{"formula": "TaOsIr", "sg": "Pnma", "case": "(100) surface", "xc": "r2SCAN meta-GGA", "work function [eV]": 4.61}
{"formula": "L21 Pd2HfAl (110) surface", "xc": "r2SCAN meta-GGA", "work function [eV]": 4.15}
{"formula": "Heusler Co2FeGe (331) surface", "xc": "r2SCAN meta-GGA", "work function [eV]": 4.27}
{"formula": "YSc2 (10-11) surface", "sg": "P6/mmm, no. 191", "xc": "r2SCAN meta-GGA", "work function [eV]": 3.22}
{"formula": "Zr2VMnGe2 (110) surface", "sg": "P-4m2, no. 115", "xc": "r2SCAN meta-GGA", "work function [eV]": 4.02}
{"formula": "Mo2AuN (0001) surface", "sg": "P-3m1, no. 164", "xc": "r2SCAN meta-GGA", "work function [eV]": 5.09}
{"formula": "LiCo3B2 (21-31) surface", "sg": "P6/mmm, no. 191", "xc": "r2SCAN meta-GGA", "work function [eV]": 4.42}
{"formula": "Ta2Co3Rh3", "sg": "Im-3m", "case": "(111) surface", "xc": "r2SCAN meta-GGA", "work function [eV]": 4.90}
{"formula": "Co2Ge3 (11-20) surface", "sg": "P-3m1, no. 164", "xc": "r2SCAN meta-GGA", "work function [eV]": 4.63}
{"formula": "HfTe3", "sg": "P21/m", "case": "(001) surface", "xc": "vdW-DF-cx", "work function [eV]": 4.96}
{"formula": "WRu3 (10-13) surface", "sg": "P6_3/mmc, no. 194", "xc": "r2SCAN meta-GGA", "work function [eV]": 4.47}
{"formula": "LiNb2S4 (0001) surface", "sg": "R-3m, no. 166", "xc": "optB86b-vdW", "work function [eV]": 6.06}
{"formula": "Ta2VO6 (001) surface", "sg": "I4_1/amd, no. 141", "xc": "r2SCAN meta-GGA", "work function [eV]": 2.88}
{"formula": "TiAg2Au (001) surface", "sg": "P4/nmm, no. 129", "xc": "r2SCAN meta-GGA", "work function [eV]": 4.30}
{"formula": "ZrFe4P2 (201) surface", "sg": "P4_2/mnm, no. 136", "xc": "r2SCAN meta-GGA", "work function [eV]": 4.21}
{"formula": "Zr2Ir (100) surface", "sg": "I4/mcm, no. 140", "xc": "r2SCAN meta-GGA", "work function [eV]": 3.76}
{"formula": "SrSn2Bi (111) surface", "sg": "P4/mmm, no. 123", "xc": "r2SCAN+rVV10", "work function [eV]": 3.82}
{"formula": "Ni2IrGa3", "sg": "P-3m1", "case": "(11-20) surface, no spin", "xc": "r2SCAN meta-GGA", "work function [eV]": 4.85}
{"formula": "ScCoSi", "sg": "Pnma", "case": "(101) surface", "xc": "r2SCAN meta-GGA", "work function [eV]": 3.35}
{"formula": "Ta3Al2C (110) surface", "sg": "P4_132, no. 213", "xc": "r2SCAN meta-GGA", "work function [eV]": 4.23}
{"formula": "CsNi3Ge3Si (0001) surface", "sg": "R-3m, no. 166", "case": "non-spin-polarized", "xc": "r2SCAN+rVV10", "work function [eV]": 1.86}
{"formula": "Hf8N", "sg": "Pnnm", "case": "(100) surface", "xc": "r2SCAN meta-GGA", "work function [eV]": 4.44}
{"formula": "Ti3O4", "sg": "I4/mmm", "case": "(100) surface", "xc": "r2SCAN meta-GGA", "work function [eV]": 2.43}
{"formula": "ThRu2B2 (111) surface", "sg": "Fddd, no. 70", "xc": "r2SCAN meta-GGA", "work function [eV]": 3.13}
{"formula": "Hf3TaWSi3N (10-12) surface", "sg": "P-31m, no. 162", "xc": "DFT (PBEsol)", "work function [eV]": 3.76}
{"formula": "PaCoSn (100) surface", "sg": "F-43m, no. 216", "case": "non-spin-polarized", "xc": "r2SCAN meta-GGA", "work function [eV]": 3.65}
{"formula": "Rh3Ge2 (0001) surface", "sg": "P-3m1, no. 164", "xc": "r2SCAN meta-GGA", "work function [eV]": 4.69}
{"formula": "In3Hf6N4 (0001) surface", "sg": "P-6m2, no. 187", "xc": "r2SCAN meta-GGA", "work function [eV]": 3.97}
{"formula": "Ti10O19 (011) surface", "sg": "P-1, no. 2", "xc": "r2SCAN meta-GGA", "work function [eV]": 4.23}
{"formula": "Pt2AuAl (102) surface", "sg": "P4/mmm, no. 123", "xc": "r2SCAN meta-GGA", "work function [eV]": 5.18}
{"formula": "Ni2ZnGe3 (210) surface", "sg": "C222_1, no. 20", "case": "non-spin-polarized", "xc": "r2SCAN meta-GGA", "work function [eV]": 4.68}
{"formula": "Zr6C2N (131) surface", "sg": "C2/m, no. 12", "xc": "r2SCAN meta-GGA", "work function [eV]": 3.57}